{"compound": "α-quartz SiO₂(101̄0) surface with 7.6 vicinal silanols/nm²", "system": "band of the Si-O stretch of OH bonded to Si (mixed with the motion of the slab's own bonds; the highest in wavenumber of 3 such; one mode per cell) at the reacting site after the step O-H* + HfCl4 → O-HfCl3* + HCl, cell area 1.3 nm²", "method": "r2SCAN+rVV10", "remark": "such values missed their lab check in r2SCAN+rVV10; the product may have lower forms", "harmonic frequency [cm-1]": 984, "harmonic wavenumber ν̃ of the deuterated analogue (D instead of H) [cm-1]": 991}
{"compound": "Si(110) surface with all other sites capped by H", "system": "band of the As-H stretch of AsH2 bonded to Ge (one mode per cell) at the reacting site after the step AsH3(g) → AsH2* + H* (at two bonded surface atoms (bare Ge and bare Ge)), cell area 1.3 nm²", "method": "rev-vdW-DF2", "remark": "the product may have lower forms", "harmonic frequency [cm-1]": 2124}
{"compound": "clean Ru(0001)", "system": "band of the symmetric C-H stretch of CH3 bonded to O (one mode per cell) at the reacting site before the step OMe* → O* + CH3* (earlier: OMe is adsorbed alone), cell area 1.0 nm²", "method": "DFT-PBEsol", "remark": "such values missed their lab check in r2SCAN+rVV10", "harmonic frequency [cm-1]": 2931}
{"compound": "4H-SiC", "space_group": "P63mc", "system": "B on Si's site next to Sc on Si's site, 4H polytype, charge -1, Cs symmetry, local vibrational mode: the 3rd highest of 4, in a phonon gap", "method": "HSE06 at r2SCAN's lattice", "remark": "its lab check passed, but had no case like this", "harmonic vibrational frequency [cm-1]": 722}
{"compound": "β-Si₃N₄(101̄0) covered with NH₂ (4.5 nm⁻²) and NH (4.5 nm⁻²)", "system": "band of the wag of NH2 bonded to Si (mixed with the motion of the slab's own bonds; 6 modes per cell), cell area 1.3 nm²", "method": "DFT-PBEsol", "remark": "such values missed their lab check in r2SCAN+rVV10; less sure, as it couples to atoms that were held", "intensity-weighted mean harmonic frequency [cm-1]": 713}
{"compound": "monoclinic HfO2", "space_group": "P21/c", "system": "Si on Hf's site next to Ta on Hf's site, charge 0, C1 symmetry, local vibrational mode: the 2nd highest of 2, mainly a stretch of O-Si", "method": "RPBE at r2SCAN's lattice", "remark": "its lab check passed, but had no case like this; may lie within the host's longitudinal optical band", "harmonic vibrational frequency [cm-1]": 794}
{"compound": "InGaZnO₄ (amorphous, surface OH: 6.9 nm⁻²)", "system": "band of the bend of OH bonded to Ga (the higher in wavenumber of 2 such; one mode per cell) at the reacting site before the step O-H* + O-ZnEt* → (O)2Zn* + C2H6 (earlier: ZnEt2 binds at O-H and loses Et as C2H6), cell area 1.2 nm²", "method": "rev-vdW-DF2", "remark": "such values missed their lab check in r2SCAN+rVV10; one small patch, and a learned potential made the glass", "harmonic frequency [cm-1]": 861}
{"compound": "GaN", "system": "boron at the gallium position adjacent to manganese at the gallium position (BGa–MnGa), charge -1, C1 symmetry, local vibrational mode: the 2nd highest of 7", "method": "PBEsol at r2SCAN's lattice", "remark": "may lie within the host's longitudinal optical band", "harmonic vibrational frequency [cm-1]": 740}
{"compound": "clean Mo(110)", "system": "band of the rock of CH3 bonded to C (mixed with the wag of CH2 bonded to C and three Mo; C-C stretch of CH3 bonded to C; the higher in wavenumber of 2 such; one mode per cell) at the reacting site before the step Et* + H* → C2H6 (earlier: C2H6 dissociates at a bond to H), cell area 1.1 nm²", "method": "DFT-PBEsol", "remark": "such values missed their lab check in r2SCAN+rVV10", "harmonic frequency [cm-1]": 1021}
{"compound": "hydroxylated α-Al₂O₃(0001) (15.3 bridging OH/nm²)", "system": "gain peak (mostly the umbrella of CH3 bonded to Al; the higher in wavenumber of 2 such) in the infrared difference spectrum (after less before, reacting groups only, field normal to the surface, 20 cm-1 line width) of the step O-SiMe3* + Al2Me6 → O-Al2Me5* + SiMe4 (earlier: SiMe3(NMe2) binds at O-H and loses NMe2 as HNMe2), cell area 1.4 nm²", "method": "r2SCAN+rVV10", "remark": "such values missed their lab check in r2SCAN+rVV10; the product may have lower forms", "harmonic frequency [cm-1]": 1226}
{"compound": "zinc-blende GaP", "space_group": "F-43m", "system": "N on P's site next to a vacancy of Ga, charge -1, C3v symmetry, local vibrational mode: the 2nd highest of 2, in a phonon gap", "method": "DFT-r2SCAN", "remark": "its lab check passed, but had no case like this; the cell may be too small", "harmonic vibrational frequency [cm-1]": 299, "ω_harm (64-site cell, 1 k-point) [cm-1]": 310, "harmonic LVM frequency (defect nitrogen as ¹⁵N instead of ¹⁴N) [cm-1]": 294}
{"compound": "bare Ir(111)", "system": "band of the antisymmetric C-H stretch of CH2 bonded to two C (2 modes per cell) at the reacting site after the step Ru(EtCp)2 → C14H17Ru* + H* (Ru(EtCp)2 dissociates at a C-H bond of an ethyl's CH3), 1.0 nm² cell", "method": "DFT-PBEsol", "remark": "such values missed their lab check in r2SCAN+rVV10; the product may have lower forms", "intensity-weighted mean harmonic frequency [cm-1]": 2939}